{"compound": "ZnBeTe2", "space_group": "Pm, no. 6", "system": "ordered Pm structure with 50% unlike-atom pairs", "method": "AM05", "remark": "doubtful: it includes the strain energy of another functional's geometry", "total energy with respect to the Pna21-ordered phase [meV atom⁻¹]": 11.49}
{"compound": "HgCdS2", "space_group": "Cm, no. 8", "method": "optB88-vdW", "remark": "doubtful: it includes the strain energy of another functional's geometry", "total energy with respect to the Pna21-ordered phase [meV atom⁻¹]": -0.313}
{"compound": "InAgTe2", "space_group": "Pmc21, no. 26", "method": "HSE", "remark": "doubtful: it includes the strain energy of another functional's geometry", "total energy with respect to the Pna21-ordered phase [meV atom⁻¹]": 4.738}